Relaxed structures from a DFT study of these cases:
- the reaction Cu* + Cl* + HBr(g) → CuBr* + HCl(g) at a top Cu atom (originally bonded to 3 Cl) on CuCl(110)
- the reaction CuBr* → Cu vacancy + CuBr(g) at a top Cu atom (originally bonded to 3 Cl) on CuCl(110)
- the reaction Cu* + Cl* → Cu vacancy + CuCl(g) at a top Cu atom (originally bonded to 3 Cl) on CuCl(110)
- the reaction Cu* + Cl* + HBr(g) → Cu vacancy + CuBr(g) + HCl(g) at a top Cu atom (originally bonded to 3 Cl) on CuCl(110)
- the etch reaction CuCl(s) + HBr(g) → CuBr(g) + HCl(g) of bulk CuCl (F-43m)
- a top Cu atom (originally bonded to 3 Cl) carrying 1 Br (the surface has 1 Cl fewer) on CuCl(110)

They can include metastable forms and reference structures, such as a clean host or a free molecule. Learned potentials proposed many of the starting structures, and made any amorphous part.

A slab (1 Br, 39 Cl and 40 Cu atoms), relaxed in r2SCAN+rVV10 with the first 32 atoms held:
80
Lattice="13.0353 0 0 -4.3451 12.2898 0 0 0 27.5" pbc="T T F"
Cl 12.092 0.632 6
Cl 7.573 3.756 6.148
Cl -0.889 9.803 6.06
Cl 0.627 3.82 6.333
Cl 3.107 6.953 6.313
Cl 5.099 0.715 6.448
Cl 9.608 7.147 6.45
Cl 5.309 10.296 6.463
Cu 8.016 5.711 7.099
Cu 1.366 5.764 7.077
Cu 10.294 0.225 7.222
Cu 11.758 2.483 7.181
Cu 5.871 2.699 7.224
Cu 3.611 8.974 7.188
Cu -2.691 9.455 7.328
Cu -1.094 11.67 7.266
Cu 2.145 3.43 7.918
Cu 6.045 8.844 7.964
Cu 6.531 0.424 8.143
Cu -1.965 7.074 8.071
Cl 1.945 0.923 8.221
Cl 4.275 4.064 8.2
Cu 4.342 6.754 8.201
Cu 12.612 0.35 8.257
Cu 8.169 3.28 8.26
Cl 10.572 4.003 8.264
Cu -0.366 9.421 8.283
Cl 8.449 10.142 8.255
Cl 1.986 10.181 8.281
Cl 8.697 0.835 8.622
Cl 6.624 6.789 8.587
Cl 0.17 7.002 8.607
Cu 11.757 2.78 9.727
Cu 5.51 2.931 9.751
Cu 3.265 9.047 9.764
Cu -1.3 12.058 9.818
Cu -3.178 9.392 9.862
Cl 0.973 3.734 10.02
Cl 5.421 9.91 10.123
Cl 5.3 0.695 10.198
Cl 9.874 6.992 10.184
Cl 3.24 6.835 10.27
Cl 11.873 0.63 10.38
Cl 7.581 3.812 10.367
Cl -1.007 9.896 10.422
Cu 1.108 5.915 10.728
Cu 5.298 12.103 10.719
Cu 7.886 6.074 10.784
Cl 2.264 0.767 11.903
Cl 4.292 3.717 11.858
Cl 11.074 3.879 11.924
Cl 2.265 10.038 11.935
Cl 8.647 9.969 11.953
Cu 1.83 3.549 12.078
Cl 6.331 7.004 12.196
Cu 6.284 9.517 12.183
Cu 6.079 0.244 12.285
Cl 8.433 0.891 12.277
Cu 10.506 6.246 12.269
Cl -0.136 7.025 12.279
Cu 8.933 4.034 12.428
Cu 3.972 5.86 12.396
Cu 0.188 0.319 12.466
Cu 0.202 9.529 12.595
Cu 5.361 11.645 13.24
Cu -0.485 2.666 13.291
Cu 5.732 2.722 13.3
Cu 1.566 5.83 13.262
Cu 8.169 6.358 13.29
Cu 9.71 8.537 13.254
Cu 3.936 9.399 13.253
Cu -0.648 11.876 13.251
Cl 11.673 0.709 13.97
Cl 7.42 4.048 14.019
Cl 3.232 7.202 14.004
Cl -1.433 9.898 14.034
Cl 1.214 3.789 14.212
Cl 5.777 9.811 14.423
Br 5.369 0.724 14.504
Cl 9.996 6.733 14.503

A slab (1 Br, 39 Cl and 40 Cu atoms), relaxed in r2SCAN+rVV10 with the first 32 atoms held:
80
Lattice="13.0353 0 0 -4.3451 12.2898 0 0 0 27.5" pbc="T T F"
Cl 12.092 0.632 6
Cl 7.573 3.756 6.148
Cl -0.889 9.803 6.06
Cl 0.627 3.82 6.333
Cl 3.107 6.953 6.313
Cl 5.099 0.715 6.448
Cl 9.608 7.147 6.45
Cl 5.309 10.296 6.463
Cu 8.016 5.711 7.099
Cu 1.366 5.764 7.077
Cu 10.294 0.225 7.222
Cu 11.758 2.483 7.181
Cu 5.871 2.699 7.224
Cu 3.611 8.974 7.188
Cu -2.691 9.455 7.328
Cu -1.094 11.67 7.266
Cu 2.145 3.43 7.918
Cu 6.045 8.844 7.964
Cu 6.531 0.424 8.143
Cu -1.965 7.074 8.071
Cl 1.945 0.923 8.221
Cl 4.275 4.064 8.2
Cu 4.342 6.754 8.201
Cu 12.612 0.35 8.257
Cu 8.169 3.28 8.26
Cl 10.572 4.003 8.264
Cu -0.366 9.421 8.283
Cl 8.449 10.142 8.255
Cl 1.986 10.181 8.281
Cl 8.697 0.835 8.622
Cl 6.624 6.789 8.587
Cl 0.17 7.002 8.607
Cu 11.748 2.777 9.727
Cu 5.494 2.914 9.758
Cu 3.269 9.06 9.762
Cu -1.365 11.996 9.808
Cu -3.153 9.473 9.871
Cl 0.96 3.734 10.021
Cl 5.427 9.911 10.125
Cl 5.291 0.675 10.184
Cl 9.867 7.02 10.178
Cl 3.233 6.848 10.274
Cl 11.881 0.631 10.386
Cl 7.58 3.822 10.363
Cl -0.974 9.868 10.438
Cu 1.102 5.912 10.742
Cu 5.31 12.105 10.719
Cu 7.889 6.084 10.784
Cl 2.273 0.709 11.909
Cl 11.052 3.896 11.905
Cl 2.285 10.032 11.944
Br 4.287 3.723 11.956
Cl 8.663 9.975 11.963
Cu 1.725 3.59 12.112
Cu 6.092 0.208 12.25
Cu 10.5 6.258 12.249
Cl 6.347 7.032 12.21
Cu 6.298 9.548 12.187
Cl 8.437 0.9 12.269
Cl -0.131 7.032 12.281
Cu 8.9 4.027 12.401
Cu 4.018 6.044 12.406
Cu 0.195 0.372 12.499
Cu 0.226 9.513 12.622
Cu 5.369 11.668 13.245
Cu -0.517 2.717 13.295
Cu 1.602 5.891 13.285
Cu 8.175 6.347 13.296
Cu 9.727 8.542 13.256
Cu 3.958 9.428 13.277
Cu -0.617 11.871 13.276
Cu 5.855 2.633 13.444
Cl 11.666 0.748 13.98
Cl 7.478 4.039 14.08
Cl 3.222 7.269 14.088
Cl -1.404 9.898 14.062
Cl 1.153 3.863 14.247
Cl 5.392 0.655 14.345
Cl 5.809 9.84 14.431
Cl 10.012 6.731 14.49

A slab (1 Br, 39 Cl and 40 Cu atoms), relaxed in r2SCAN+rVV10 with the first 32 atoms held:
80
Lattice="13.0353 0 0 -4.3451 12.2898 0 0 0 27.5" pbc="T T F"
Cl 12.092 0.632 6
Cl 7.573 3.756 6.148
Cl -0.889 9.803 6.06
Cl 0.627 3.82 6.333
Cl 3.107 6.953 6.313
Cl 5.099 0.715 6.448
Cl 9.608 7.147 6.45
Cl 5.309 10.296 6.463
Cu 8.016 5.711 7.099
Cu 1.366 5.764 7.077
Cu 10.294 0.225 7.222
Cu 11.758 2.483 7.181
Cu 5.871 2.699 7.224
Cu 3.611 8.974 7.188
Cu -2.691 9.455 7.328
Cu -1.094 11.67 7.266
Cu 2.145 3.43 7.918
Cu 6.045 8.844 7.964
Cu 6.531 0.424 8.143
Cu -1.965 7.074 8.071
Cl 1.945 0.923 8.221
Cl 4.275 4.064 8.2
Cu 4.342 6.754 8.201
Cu 12.612 0.35 8.257
Cu 8.169 3.28 8.26
Cl 10.572 4.003 8.264
Cu -0.366 9.421 8.283
Cl 8.449 10.142 8.255
Cl 1.986 10.181 8.281
Cl 8.697 0.835 8.622
Cl 6.624 6.789 8.587
Cl 0.17 7.002 8.607
Cu 11.769 2.758 9.704
Cu 5.537 2.93 9.721
Cu 3.236 9.123 9.83
Cu 9.8 9.126 9.786
Cu -1.171 12.231 9.839
Cl 0.97 3.752 10.027
Cl 5.411 9.916 10.143
Cl 5.365 0.704 10.225
Cl 9.863 6.863 10.206
Cl 3.221 6.885 10.256
Cl 11.954 0.635 10.396
Cl 7.605 3.782 10.386
Cl -1.102 9.975 10.384
Cu 1.118 5.943 10.709
Cu 5.433 12.136 10.687
Cu 7.824 6.066 10.802
Cl 4.369 3.761 11.827
Cl 2.231 0.848 11.896
Cl 11.036 3.77 11.948
Cl 8.592 9.788 11.864
Cu 2.056 3.748 12.028
Cl 2.122 10.043 11.973
Cl 6.252 6.934 12.194
Cl -0.237 6.979 12.238
Cu 6.165 9.363 12.208
Cu 6.347 0.21 12.294
Cl 8.562 0.886 12.298
Cu 3.891 5.895 12.374
Cu 10.414 5.954 12.37
Cu -0.15 9.366 12.426
Cu 8.861 3.797 12.459
Cu -3.807 11.863 12.644
Cu 5.48 11.598 13.218
Cu -0.609 2.518 13.335
Cu 5.613 2.558 13.309
Cu 1.49 5.876 13.273
Cu 3.817 9.422 13.252
Cu -2.771 9.526 13.308
Cu -1.266 11.655 13.304
Cu 8.019 6.011 13.351
Cl 11.91 0.463 13.918
Cl 3.15 7.196 14.031
Cl 5.059 0.575 14.1
Cl 1.082 3.772 14.068
Cl 9.726 7.24 14.086
Br 7.371 3.857 14.282
Cl 5.678 9.739 14.421
Cl -0.938 9.828 14.522

A slab (1 Br, 39 Cl and 40 Cu atoms), relaxed in r2SCAN+rVV10 with the first 32 atoms held:
80
Lattice="13.0353 0 0 -4.3451 12.2898 0 0 0 27.5" pbc="T T F"
Cl 12.092 0.632 6
Cl 7.573 3.756 6.148
Cl -0.889 9.803 6.06
Cl 0.627 3.82 6.333
Cl 3.107 6.953 6.313
Cl 5.099 0.715 6.448
Cl 9.608 7.147 6.45
Cl 5.309 10.296 6.463
Cu 8.016 5.711 7.099
Cu 1.366 5.764 7.077
Cu 10.294 0.225 7.222
Cu 11.758 2.483 7.181
Cu 5.871 2.699 7.224
Cu 3.611 8.974 7.188
Cu -2.691 9.455 7.328
Cu -1.094 11.67 7.266
Cu 2.145 3.43 7.918
Cu 6.045 8.844 7.964
Cu 6.531 0.424 8.143
Cu -1.965 7.074 8.071
Cl 1.945 0.923 8.221
Cl 4.275 4.064 8.2
Cu 4.342 6.754 8.201
Cu 12.612 0.35 8.257
Cu 8.169 3.28 8.26
Cl 10.572 4.003 8.264
Cu -0.366 9.421 8.283
Cl 8.449 10.142 8.255
Cl 1.986 10.181 8.281
Cl 8.697 0.835 8.622
Cl 6.624 6.789 8.587
Cl 0.17 7.002 8.607
Cu 5.441 2.833 9.714
Cu 11.774 2.769 9.708
Cu 3.264 9.025 9.743
Cu 3.294 0.097 9.834
Cu 9.792 9.152 9.8
Cl 0.973 3.746 10.036
Cl 9.843 6.89 10.205
Cl 5.391 9.92 10.165
Cl 5.457 0.661 10.273
Cl 3.225 6.819 10.258
Cl 11.96 0.644 10.394
Cl 7.54 3.807 10.358
Cl -1.141 10.037 10.354
Cu 1.096 5.938 10.719
Cu 5.423 12.137 10.658
Cu 7.816 6.068 10.82
Cl 2.253 0.884 11.926
Cl 4.362 3.757 11.861
Cl 11.007 3.802 11.94
Cl 2.038 9.813 11.881
Cl 8.564 9.827 11.885
Cu 2.054 3.754 12.05
Cl -0.272 6.959 12.241
Cl 6.233 6.967 12.201
Cu 6.143 9.392 12.237
Cl 8.673 1.047 12.262
Cu 8.801 3.89 12.388
Cu 3.892 5.892 12.41
Cu 10.388 5.991 12.369
Cu -0.322 9.331 12.384
Cu 2.677 11.846 12.635
Cu -3.804 11.915 12.642
Cu 5.318 11.614 13.229
Cu -0.673 2.52 13.324
Cu 5.638 2.565 13.314
Cu 1.487 5.89 13.285
Cu 3.741 9.497 13.269
Cu -2.789 9.562 13.316
Cu -1.216 11.662 13.267
Cu 7.993 6.064 13.371
Cl 5.3 0.468 13.884
Cl 11.877 0.461 13.911
Cl 1.02 3.785 14.059
Cl 3.142 7.208 14.052
Cl 9.713 7.273 14.1
Br 7.371 3.893 14.284
Cl 5.616 9.778 14.437
Cl -0.94 9.86 14.522

A slab (39 Cl and 39 Cu atoms), relaxed in r2SCAN+rVV10 with the first 32 atoms held:
78
Lattice="13.0353 0 0 -4.3451 12.2898 0 0 0 27.5" pbc="T T F"
Cl 12.092 0.632 6
Cl 7.573 3.756 6.148
Cl -0.889 9.803 6.06
Cl 0.627 3.82 6.333
Cl 3.107 6.953 6.313
Cl 5.099 0.715 6.448
Cl 9.608 7.147 6.45
Cl 5.309 10.296 6.463
Cu 8.016 5.711 7.099
Cu 1.366 5.764 7.077
Cu 10.294 0.225 7.222
Cu 11.758 2.483 7.181
Cu 5.871 2.699 7.224
Cu 3.611 8.974 7.188
Cu -2.691 9.455 7.328
Cu -1.094 11.67 7.266
Cu 2.145 3.43 7.918
Cu 6.045 8.844 7.964
Cu 6.531 0.424 8.143
Cu -1.965 7.074 8.071
Cl 1.945 0.923 8.221
Cl 4.275 4.064 8.2
Cu 4.342 6.754 8.201
Cu 12.612 0.35 8.257
Cu 8.169 3.28 8.26
Cl 10.572 4.003 8.264
Cu -0.366 9.421 8.283
Cl 8.449 10.142 8.255
Cl 1.986 10.181 8.281
Cl 8.697 0.835 8.622
Cl 6.624 6.789 8.587
Cl 0.17 7.002 8.607
Cu 11.806 2.787 9.712
Cu 3.287 9.057 9.747
Cu 5.58 3.108 9.781
Cu 9.764 9.161 9.819
Cu -1.137 12.2 9.792
Cl 0.971 3.74 10.036
Cl 5.354 0.761 10.215
Cl 9.872 6.901 10.227
Cl 5.435 9.908 10.163
Cl 3.267 6.859 10.28
Cl 11.84 0.624 10.381
Cl 7.702 3.704 10.414
Cl -1.091 9.965 10.377
Cu 1.159 5.948 10.686
Cu 5.204 12.093 10.717
Cu 7.977 5.892 10.999
Cu 2.586 12.026 11.445
Cl 2.218 0.842 11.84
Cl 4.485 3.73 11.864
Cl 11.087 3.793 11.937
Cl 8.641 9.922 11.905
Cu 2.253 3.825 11.958
Cl 2.13 9.887 11.991
Cl 6.374 6.946 12.228
Cu 6.254 9.341 12.211
Cl -0.215 6.949 12.256
Cu 0.203 0.024 12.412
Cl 8.563 0.911 12.426
Cu 4.029 5.815 12.449
Cu 10.394 6.035 12.366
Cu -0.262 9.283 12.423
Cu 9.057 3.832 12.728
Cu -1.647 11.507 13.135
Cu 1.565 5.864 13.247
Cu -0.601 2.46 13.327
Cu -2.801 9.305 13.334
Cu 3.888 9.333 13.251
Cu 5.424 11.527 13.252
Cu 8.068 5.996 13.552
Cl 1.106 3.739 13.948
Cl 11.774 0.489 14.032
Cl 3.222 7.15 14.043
Cl 7.464 3.95 14.177
Cl 9.804 7.229 14.222
Cl 5.733 9.689 14.438
Cl -0.93 10.01 14.481
